First-principles data

With rev-vdW-DF2, we obtain for the reaction IrCl(CO)3* → Ir(CO)3* + Cl* on Si-terminated IrSi(011) (axes b < a < c) precovered with 7.6 CH3 per nm² (1.57 nm² cell) (remark: this method missed its lab check on clean surfaces' barriers; the saddle has no imaginary mode on a rigid slab; the surface itself rearranges; the layer rearranges into a higher form than its reference, and a lower one may exist; it binds differently on the clean surface) an E_TS(covered) − E_TS(clean), both relative to the gas phase of 3.08 eV.

Calculations on defect complex of an oxygen vacancy and an added nitrogen atom near the a-Al₂O₃/a-InGaZnO₄ heterointerface (z = 2.0 Å into amorphous Al₂O₃, with z = 0 at interface 2) with TASK (remark: one site in one model; shallow levels aren't counted; the passivant doesn't stay bonded at the defect; includes a wider rearrangement of the stack; a more oxidized form may be more stable; a charge that is stable in HSE06 wasn't tried in r2SCAN; its depth differs with its charge) yield a preferred charge state for a Fermi level at the valence band top of amorphous InGaZnO₄ of 5 e.

Calculations on the recoil ejection of O from the surface of fluorinated bixbyite In2O3(111), with 10.1 F per nm² (O atom 1.27 Å below the topmost atom, with 3 O-In bonds to the surface, recoil along the outward surface normal, 1.78 nm² cell, 0 K) with HSE06 on r²SCAN geometries (remark: not checked against measurements) yield an energy cost of removing a neutral oxygen atom with all atomic positions fixed of 6.27 eV.

With PBEsol, we obtain for the band of the antisymmetric Ge-H stretch of GeH3 bonded to Si (one mode per cell) at the reacting site after the step GeH4(g) → GeH3* + H* (at the two atoms of one dimer (bare Si and bare Sn)) on clean Si(001)-2×1 (2.4 nm² cell) (remark: the product may have lower forms) an average length of the stretching bonds of 1.536 Å.

With r²SCAN with semicore states, we obtain for an O atom (bonded to 2 In and 1 Ga at 1.79 to 2.14 Å) in a-InGaO (In:Ga = 1:1) (quenched, defect-free, sample ID 5) (remark: such values missed their lab check; a learned potential made the glass) a ¹⁷O C_Q of 5.12 MHz.

With PBEsol, we obtain for wurtzite Zn₀.₆₇Mg₀.₃₃O with germanium substituted on 4.17% of cation sites and a compensating cation-vacancy concentration of 4.17% of cation sites (stress-free, Zn₂₈Mg₁₆Ge₂O₄₈ SQS supercell, one configuration) (remark: the same calculation in r2SCAN+rVV10 missed its lab check) an ε_∞ perpendicular to c of 4.01 and an ion-clamped dielectric constant parallel to c of 4.08.

Calculations on fluorine interstitial defect in a-In-Ga-O, In/Ga = 1/5 (mean across sites) with HSE06 (relaxed in HSE06) (remark: a learned potential made the glass; not checked against measurements; a lower hop is often missed; one hop doesn't show how mobile it is) yield a lowest energy barrier for one F jump between sites at charge state -1 of 0.91 eV.

With r2SCAN, we obtain for a complex of phosphorus on the silicon site and boron on the silicon site in alpha-quartz SiO₂ (spin-polarized, total moment 1 μB at charge state +1 and 0 μB at charge state 0, not the lowest-energy structure but a metastable one at charge state 0) (remark: from an extrapolated curve; such barriers missed their lab check, and real ones can be far lower) a classical hole capture barrier at charge 0 from the configuration coordinate diagram of 0.10 eV and an activation barrier for capture of a hole at charge 0, Marcus model of 0.11 eV.

Calculations on a complex of a vacant aluminum site and gallium on the aluminum site in theta-Al₂O₃ (charge -2, spin 1/2, on the Al site with 4 O at a mean 1.77 Å and the Al site with 4 O at a mean 1.77 Å, about C1 symmetry, nucleus: Al with 6 O at 1.81 to 2.09 Å, part of the defect, 6.33 Å from the atom with the most spin) with DD-PBE0 on HSE06 geometries yield an aluminum-27 nuclear quadrupole coupling eQV_zz/h of -11.5 MHz and a Voronoi atomic spin population ρ of 0.000 electrons.

With r²SCAN with semicore states, we obtain for an O atom (bonded to 1 In and 2 Ga at 1.84 to 2.08 Å) in non-crystalline In–Ga–Zn oxide with [In]:[Ga]:[Zn] = 2:3:1 (quenched, defect-free, sample ID 6) (remark: such values missed their lab check; a learned potential made the glass; the sign means little, as η is near 1) a ¹⁷O C_Q of 3.85 MHz.

With PBEsol, we obtain for diffusion of the interstitial B along the Σ5 (310)[001] symmetric tilt grain boundary in CsCl-type RhAl (remark: not checked against measurements) a ΔE_m ([001]) of 1.02 eV, a ΔE_m ([13̄0]) of 3.27 eV, a lowest-direction migration energy relative to bulk of 0.46 eV and a migration barrier in the easiest direction minus the bulk's, plus the segregation energy of -4.10 eV.

Calculations on an ordered monolayer of the phosphonic acid C10H6F17O3P (R-PO(OH)2 → RPO3H* + ½ H2, R = 1H,1H,2H,2H-perfluorodecyl) on bare RuAl(110) with optB88-vdW on rev-vdW-DF2 geometries (remark: not checked against measurements; r2SCAN+rVV10's magnetism here may be an artefact; a small difference, which magnifies errors) yield a grafting energy per additional molecule between grafting densities of 2.28 and 2.66 nm⁻² (negative = favourable) of -3.6 eV and a grafting energy per additional molecule between grafting densities of 2.66 and 3.19 nm⁻² (negative = favourable) of -3.8 eV.